{"formula": "ordered MgS0.5Se0.25Te0.25", "sg": "P3m1", "case": "(11-20) face, 8.4 Å film", "xc": "DFT-PBEsol", "EA [eV]": 3.4}
{"formula": "AlIn2PAs2", "sg": "Cm", "case": "(010) face, 4.1 Å film", "xc": "DFT-PBE", "EA [eV]": 3.5}